According to MACE-MPA-0 (machine-learned potential), ordered LiBr<sub>0.5</sub>Cl<sub>0.5</sub> in P4/mmm has an energy of mixing from LiBr and LiCl in the Fm-3m structure of 12.80 meV/atom.